MnRhPt2 (space group P4/mmm, No. 123) by DFT-r2SCAN -> modulus of rigidity 108 GPa, E-modulus 280 GPa, ν 0.29, theoretical density 15.6 g/cm3, inverse volume compressibility 224 GPa, universal elastic anisotropy index 0.43
Er4Os7Ge6 (space group Im-3m) by DFT-r2SCAN -> Er 5d orbital occupancy per atom 2.2, band center ε_5d − EF of occupied Er states -3.08 eV, Os 5d orbital occupancy per atom 7.1, band center ε_5d − EF of occupied Os states -2.37 eV, Ge 4s orbital occupancy per atom 1.3, band center ε_4s − EF of occupied Ge states -9.15 eV
K2Cu2NiF6 (space group C2/m, No. 12) by r2SCAN+U -> mh* along b 24 m_e, effective mass of holes at 3° to the a-axis 35 m_e
Y2MnCo3Ge4 (space group P-4m2, No. 115) by DFT-r2SCAN -> mean atomic volume 16 A^3/atom